First-principles data

## hafnium zinc indium nitride Hf4ZnInN2 (space group No. 187), neutral Hf_In center, 32-atom cell
r2SCAN results
mean outward relaxation of the nearest neighbours around the defect: 0.011 Å
maximum atomic displacement in the host lattice: 0.051 Å

## Ti2Si3C5 (space group Imm2), neutral Si-on-Ti antisite, 50-atom cell, from the pure elements
r2SCAN+rVV10 results
remark: doubtful: it includes the strain energy of another functional's geometry
formation energy E_f: 0.20 eV

## IrCo2 intermetallic (space group No. 12)
PBEsol results
net magnetization: 1.02 μB per atom

## tantalum niobium indium selenide Ta2NbIn2Se6 (space group No. 5), Hf_Ta center, 1 in 6
r2SCAN+rVV10 results
density of states within about 0.4 eV of the Fermi energy: 0.325 states/eV per atom

## Mg5Ag4Cu intermetallic (space group No. 123)
SG4 results
density of states within about 0.2 eV of the Fermi energy: 0.272 states/eV per atom

## ordered Ta0.2Nb0.8Ru(1 0 1) (space group No. 83), 11.2 Å film
r2SCAN results
density of states within about 0.2 eV of the Fermi energy: 0.748 states/eV per atom

## Sr2RuRhO6 (space group R-3), neutral O vacancy, 30-atom cell
r2SCAN results
net magnetic moment of the simulation cell (spin only): 8.998 μB
largest local magnetic moment (spin contribution): 1.843 μB

## Ru4Ir4Co intermetallic (space group No. 139)
PET-OMat-S (machine-learned potential) results
remark: without LO-TO splitting
maximum zone-center phonon frequency (no LO-TO splitting): 231 1/cm